Calculated properties

tetragonal BeGeN2 [P-4m2, #115], carriers: electrons; a model fitted to full electron-phonon transport (PBEsol, on bands fitted to HSE06's, with spin-orbit coupling); peak directionally averaged thermoelectric power factor for electrons, predicted by a model fit to full matrix elements 20 μW/(cm K²)
As2Te2Se [R-3m], carriers: electrons; a model fitted to full electron-phonon transport (PBEsol, on bands fitted to HSE06's, with spin-orbit coupling); peak directionally averaged thermoelectric power factor for electrons, predicted by a model fit to full matrix elements 13 μW/(cm K²)
Al5AsP4 [I-4], carriers: electrons; a model fitted to full electron-phonon transport (PBEsol, on bands fitted to HSE06's); peak directionally averaged thermoelectric power factor for electrons, predicted by a model fit to full matrix elements 38 μW/(cm K²)
LN-type zinc metastannate, carriers: electrons; a model fitted to full electron-phonon transport (PBEsol, on bands fitted to HSE06's); peak directionally averaged thermoelectric power factor for electrons, predicted by a model fit to full matrix elements 3.3 μW/(cm K²)
tetragonal GaLi2PrS4 [I-42m, #121], carriers: electrons; a model fitted to full electron-phonon transport (PBEsol, on bands fitted to HSE06's); peak directionally averaged thermoelectric power factor for electrons, predicted by a model fit to full matrix elements 5.3 μW/(cm K²)